DFT results

At the GGA-PBE level, CoBe4C [Cmcm] shows a largest site-resolved magnetic moment of 0.80 Bohr magnetons, a magnetization of 0.20 T, a magnitude of the spin polarisation P at the Fermi energy of 14 % and an energy of the lowest non-ferromagnetic order relative to the ferromagnetic state of 0.0 meV per magnetic atom.